DFT results

1. monoclinic MnBPb in P2₁/m, no. 11: r2SCAN (remark: doubtful: the cells may be in different spin or electronic states, so their differences needn't come from the stated change) ΔH_f 0.19 eV atom⁻¹
2. tetragonal SnMg₂SiN₄ in I4̄, no. 82, -3% (001) biaxial strain: vdW-DF2 energy difference ΔE with respect to the unstrained lattice 13.57 meV per atom, mean in-plane stress (negative in compression) -5.764 GPa
3. monoclinic ZnSr₂O₂Cl₂ in C2/m, no. 12: HSE06 a-axis lattice constant 11.50 Å, lattice parameter b 3.946 Å, unit-cell edge length c 7.490 Å, mass per unit volume 3.932 g/cc, average nearest-neighbor distance ⟨d_NN⟩ 2.342 Å, conventional-cell β 121.4 °
4. NpF3 in P63/m: HSE06 maximum local spin moment 3.956 μB
5. tetragonal La₄Si₂O in I4/mmm, no. 139: BEEF-vdW (remark: doubtful: it includes the strain energy of another functional's geometry) ΔH_f -1.19 eV atom⁻¹
6. trigonal ordered Zr₀.₂Ti₀.₈Te₂ in P3̄m1, no. 164: HISS theoretical band gap E_g 0.00 eV
7. hexagonal CrZr₆As₂ in P6̄2m, no. 189: SevenNet-0 (machine-learned potential) softest optical mode frequency at q = 0 (negative if unstable) 85.11 cm^-1
8. orthorhombic Au₄Ti in Pnma, no. 62: PET-MAD-S 1.6 (machine-learned potential) Hill shear modulus 38.76 GPa, modulus of elasticity (Hill average) 105.8 GPa, total energy with respect to the I4/m structure 6.12 meV per atom, ν (Hill average) 0.365, polycrystalline P-wave velocity 3.355 km/s, polycrystalline shear wave velocity 1.546 km/s
9. monoclinic Sn₂MoS₄Se₂ in C2/m, no. 12: TM (remark: doubtful: it includes the strain energy of another functional's geometry) ΔH_f -0.47 eV atom⁻¹
10. cubic Co₇W in Fm3̄m, no. 225: PBEsol mean atomic volume 10.9 Å3/atom
11. Cr2FeGaN in P4/mmm: r2SCAN (remark: doubtful; without LO-TO splitting) top zone-centre optical mode 679 cm^-1
12. TiPdSi in P63mc: HSE06 theoretical band gap E_g 0.00 eV
13. monoclinic HBr₃ in P2₁/m, no. 11: LDA ΔH_f -0.46 eV atom⁻¹
14. tetragonal In₅AgCu₃ in I4̄m2, no. 119, shear strain of +4.5% between the [001] and [100] directions: PBEsol electronic DOS in a window of about ±0.2 eV centered on the Fermi energy 0.318 states/eV per atom, energy difference ΔE with respect to the unstrained lattice 3.301 meV per atom, τ_shear 1.143 GPa
15. monoclinic Mo₃TiSSe₇ in Cm, no. 8: rev-vdW-DF2 theoretical band gap E_g 0.00 eV
16. monoclinic Zn₂BeTe₂Se in Cm, no. 8: PBEsol+U theoretical lowest direct bandgap 1.566 eV
17. tetragonal NbK₃O₈ in I4̄2m, no. 121: vdW-DF3-opt2 mean atomic volume 14.7 Å3/atom
18. ZnB2O4 in I4/m: r2SCAN mean atomic volume 9.5 Å3/atom
19. trigonal MnPdCoFe₃ in P3m1, no. 156: PBEsol Hill shear modulus 66.50 GPa, modulus of elasticity (Hill average) 173.4 GPa, elastic modulus C11 250.4 GPa, elastic modulus C12 97.85 GPa, elastic modulus C13 89.09 GPa, elastic modulus C33 271.2 GPa
20. monoclinic Nb₂Ca₂O₇ in C2/m, no. 12, +2% (001) biaxial strain: r2SCAN a-axis lattice constant 6.936 Å, lattice parameter b 9.858 Å, unit-cell edge length c 5.358 Å, mass per unit volume 3.499 g/cc, average nearest-neighbor distance ⟨d_NN⟩ 1.943 Å, shortest O nearest-neighbour distance 1.835 Å; vs observed: unstrained Nb2Ca2O7 (phase not stated): density = 4.39 g/cm³
21. trigonal Ag₂SrBaP₂ in P3̄m1, no. 164: B3PW91 theoretical lowest direct bandgap 1.347 eV
22. hexagonal NiCo₅Pd₄ in P6̄m2, no. 187: r2SCAN theoretical band gap E_g 0.00 eV
23. rhombohedral B₅PAs₃Sb in R3m, no. 160: PBEsol ΔH_f 0.04 eV atom⁻¹
24. cubic AgNi₄La in F4̄3m, no. 216, with the lattice vectors of LaPt₄Ag: PET-OMat-S (machine-learned potential) Hill shear modulus 6.74 GPa, modulus of elasticity (Hill average) 18.49 GPa, elastic modulus C11 44.51 GPa, elastic modulus C12 13.65 GPa, elastic modulus C44 3.58 GPa, ν (Hill average) 0.371